ordered SnSe0.5Te0.5, 2D sheet by sX-LDA -> ionization potential 4.30 eV
ordered SnSe0.75Te0.25, 2D sheet, on the lattice of Ge4Se3Te by DFT (PBEsol) (remark: doubtful: the cells may differ in a second way, such as a distortion that only some of them made, so their differences needn't come from the stated change) -> ionization potential 3.65 eV